DFT results

According to PBEsol, Ba2GaNbO6 (space group Fm-3m) has a lowest optical-branch frequency at the BZ center (negative for an imaginary mode) of 125.6 cm-1, a relative permittivity ε_r (electronic contribution, averaged over directions) of 5.112, an average lattice thermal conductivity at room temperature of 7.122 W/mK, an average lattice thermal conductivity of the isotopically pure crystal at room temperature of 7.158 W/mK, an isotropically averaged refractive index n(λ → ∞) of 2.261 and a birefringence n_∥ − n_⊥ relative to the optic axis of 0.000. According to MACE-MPA-0 (machine-learned potential), BeZn4Se5 (space group I-4, tetragonal) has a lowest optical-branch frequency at the BZ center (negative for an imaginary mode) of 75.45 cm-1.